Q: What does DFT (LDA) give for ReRu2Sb (I4/mmm, tetragonal)?
A: The density of electronic states g(E) within roughly 0.2 eV on either side of the Fermi level is 1.103 states/eV per atom and the mean magnitude of the group velocity on the Fermi surface is 2.928 10⁵ m/s.

Q: What does vdW-DF3-opt2 give for Hf2MoSiC4 (P3m1, trigonal)?
A: The density of electronic states g(E) within roughly 0.2 eV on either side of the Fermi level is 0.361 states/eV per atom.

Task: estimate the GAM result for Ba4Ni (Fdd2, orthorhombic).
Answer: density of electronic states g(E) within roughly 0.2 eV on either side of the Fermi level 0.943 states/eV per atom

Task: estimate the DFT-PBEsol result for BaPbCo2O6 (P-6m2, hexagonal) (moments aligned ferromagnetically).
Answer: density of electronic states g(E) within roughly 0.2 eV on either side of the Fermi level 0.522 states/eV per atom, spin polarization near the Fermi level -96.86 % and maximum local spin moment 0.758 μB

Task: estimate the TM result for Ta3SnC4 (Pm).
Answer: density of electronic states g(E) within roughly 0.2 eV on either side of the Fermi level 0.454 states/eV per atom

Task: estimate the r²SCAN+rVV10 result for NiSbSe4 (C2/m) (at 2 GPa).
Answer: density of electronic states g(E) within roughly 0.2 eV on either side of the Fermi level 0.611 states/eV per atom

Task: estimate the BEEF-vdW result for RuPd3Ir2Si3 (Amm2).
Answer: density of electronic states g(E) within roughly 0.2 eV on either side of the Fermi level 0.616 states/eV per atom

Q: What does optB88-vdW give for YCuSi (P4/nmm, tetragonal) (at 6 GPa)?
A: The density of electronic states g(E) within roughly 0.2 eV on either side of the Fermi level is 0.367 states/eV per atom.